CaPd2Ge2 (No. 139) / DFT (PBE) / density of states within about 0.4 eV of the Fermi level 0.517 states/eV per atom
G-phase Zr6Co7Al16 / DFT (PBEsol) / density of states within about 0.4 eV of the Fermi level 0.720 states/eV per atom
HfZrCN (R3m), P substituting for C, 1 in 7 / DFT (r2SCAN) / density of states within about 0.4 eV of the Fermi level 0.234 states/eV per atom
ordered Si0.5Ge0.125Sn0.375 (No. 8), Bi substitutional on Ge, 1 in 4 / DFT-LDA / density of states within about 0.4 eV of the Fermi level 0.136 states/eV per atom
CsFeSe2 (No. 71) / DFT (PBE) / density of states within about 0.4 eV of the Fermi level 0.548 states/eV per atom / largest spin moment on one atom 2.474 μB
ZrWN2 (No. 187), Sn substitutional on Zr, 12.5% Sn / DFT (PBEsol) / density of states within about 0.4 eV of the Fermi level 0.395 states/eV per atom
TiTaSi4 (C2), Ga substituting for Si (site 4 of 4), 1 in 20 / DFT (PBE) / density of states within about 0.4 eV of the Fermi level 0.387 states/eV per atom
MoSiO4 (No. 65), F substitutional on O (next to 1 Si), 12.5% F / DFT (PBEsol) (remark: doubtful: the cells may differ in a second way, such as a distortion that only some of them made, so their differences needn't come from the stated change) / density of states within about 0.4 eV of the Fermi level 0.234 states/eV per atom